Computed values

We ran r2SCAN+rVV10 on Amm2 KNbO3(010) on I-42d MgSiAs2(101) and found that its interface separation energy is 0.95 J/m2, its minimum interfacial distance is 1.97 Å and its dipole-induced potential shift at the interface is -0.73 eV.

When Cd(0001) on top of LiNbO3(11−20) is calculated with r2SCAN+rVV10 (remark: this method failed a lab check: a work of adhesion's change between two substrates), the work of interfacial separation per unit area is 0.40 J/m2, the W_adh (upper limit 2 × metal surface energy) is 0.40 J/m2 and the contact angle θ is 97 deg.